DFT results

Within DFT-r2SCAN, Ba2CoAgN2 in Pmmm (remark: doubtful: it includes the strain energy of another functional's geometry) is found to have an E_form of -0.40 eV per atom.